| Crystal | Space group | Case | Functional | d_min(Rh–As), q = +1 [angstrom] | Rh dopant offset from the lattice site at q = +1 [angstrom] | d_min(Rh–As), q = 0 [angstrom] | Rh dopant offset from the lattice site at q = 0 [angstrom] | d_min(Rh–As), q = -1 [angstrom] | Rh dopant offset from the lattice site at q = -1 [angstrom] |
|---|---|---|---|---|---|---|---|---|---|
| Ga7AlAs8 | F-43m | Rh on Al's site, an ordered alloy | HSE06 | 2.38 | 0.01 | 2.36 | 0.12 | 2.42 | 0.02 |